DFT results

transition-state theory on rev-vdW-DF2//r2SCAN+rVV10 gives the reaction [C2H5O]* + MoCl5 → Cl* + [C2H5O]MoCl4* at a full inhibitor layer of ethanol (bound by EtOH → C2H5O* + ½ H2; 6.7 per nm²), less one molecule per cell, on bare W(110) slab (in-plane cell area 1.48 nm², pressure of the gas 10 Pa) (remark: not checked against measurements; each molecule is taken to wait as the bound ion; from a constrained structure, not a true saddle; the adsorbed precursor is ionized, so this holds only at about one per cell; the reference layer relaxed to a lower form; the separated products may be too high; the top may be a constrained point on the way into the layer; with estimated vibrations) a log10 of the net rate per site in s⁻¹, ignoring competing reactions (250 °C) of 1.9, a log10 of the net rate per site in s⁻¹, ignoring competing reactions (400 °C) of 3.3 and a log10 of the net rate per site in s⁻¹, ignoring competing reactions (550 °C) of 2.5.